First-principles data

orthorhombic ReV₃S₆Se₂ in Imm2, same cell size and shape as Ta₃ReS₆Se₂ by rVV10 → mean distance to the closest neighbouring atom 2.435 Å, average V-site bond length (6 nearest neighbors) 2.456 Å
monoclinic PbGe₃Se₆ in Pm, [100], [010] shear strain component = +2.25% by r²SCAN+rVV10 → mean distance to the closest neighbouring atom 2.570 Å, minimum distance from Se to its nearest neighbors 2.456 Å, d_max from Se to its first coordination shell 3.542 Å
tetragonal PbCu₃Pd₄ in I4/mmm, same cell size and shape as Pd₄Cu₃Ge by DFT (r2SCAN) → mean distance to the closest neighbouring atom 2.557 Å, average Pb-site bond length (14 nearest neighbors) 2.808 Å
monoclinic silicon diselenide (SiSe₂) in P2₁/c, same cell size and shape as SiS₂ by DFT (r2SCAN) → mean distance to the closest neighbouring atom 2.260 Å, average Se-site bond length (2 nearest neighbors) 2.262 Å
MgSc5Ni3Au3 in Imm2, on the lattice of MgSc5Cu3Ni3 by DFT (r2SCAN) → mean distance to the closest neighbouring atom 2.704 Å, average Au-site bond length (14 nearest neighbors) 2.933 Å
rhombohedral Zn₂Be₂STe₃ in R3m, [112̄0], [0001] shear strain component = +1.12% by hybrid DFT (HSE06) → mean distance to the closest neighbouring atom 2.368 Å, minimum distance from Be to its nearest neighbors 2.080 Å, d_max from Be to its first coordination shell 2.466 Å
trigonal TlSrO₆Br in P312, same cell size and shape as SrTlO₆I by hybrid DFT (HSE06) (remark: doubtful: two programs disagree under PBEsol) → mean distance to the closest neighbouring atom 1.939 Å, average Br-site bond length (6 nearest neighbors) 1.796 Å
SnIn2GeP4 in Fmm2, +3% biaxial strain in the (001) plane, other dimensions held by DFT (r2SCAN) → mean distance to the closest neighbouring atom 2.477 Å, minimum distance from Ge to its nearest neighbors 2.379 Å, d_max from Ge to its first coordination shell 2.397 Å
monoclinic CdBH₅ in C2/c, same cell size and shape as ZnBH₅ by hybrid DFT (HSE06) → mean distance to the closest neighbouring atom 1.386 Å, average Cd-site bond length (2 nearest neighbors) 1.806 Å
HAlSeO5 in C2/c, on the lattice of HAlSO5 by hybrid DFT (HSE06) → mean distance to the closest neighbouring atom 1.484 Å, average Se-site bond length (4 nearest neighbors) 1.621 Å
rhombohedral Cu₃K₂RbP₂ in R3̄m, ε = +2.25% along [112̄0], all other strain components zero by hybrid DFT (HSE06) → mean distance to the closest neighbouring atom 2.707 Å, minimum distance from Cu to its nearest neighbors 2.251 Å, d_max from Cu to its first coordination shell 2.257 Å
monoclinic Zn₂MgCd₃Se₅Te in Cm, [100], [010] shear strain component = +0.75% by hybrid DFT (HSE06) → mean distance to the closest neighbouring atom 2.550 Å, minimum distance from Cd to its nearest neighbors 2.638 Å, d_max from Cd to its first coordination shell 2.819 Å
tetragonal Al₅Co in P4/mmm, same cell size and shape as AgAl₅ by DFT (r2SCAN) → mean distance to the closest neighbouring atom 2.676 Å, average Co-site bond length (12 nearest neighbors) 2.618 Å
tetragonal AlGa₆La in P4/mmm, ε = +3% along [110], all other strain components zero by DFT (r2SCAN) → mean distance to the closest neighbouring atom 2.666 Å, minimum distance from Al to its nearest neighbors 2.701 Å, d_max from Al to its first coordination shell 2.701 Å
tetragonal BiGd₂O₂ in I4/mmm, [001], [100] shear strain component = +4.5% by DFT (PBEsol) → mean distance to the closest neighbouring atom 2.482 Å, minimum distance from Gd to its nearest neighbors 2.239 Å, d_max from Gd to its first coordination shell 2.245 Å
Fe2TlTe3 in Cmcm, spins up-up-down-down by DFT (PBEsol) → mean distance to the closest neighbouring atom 2.628 Å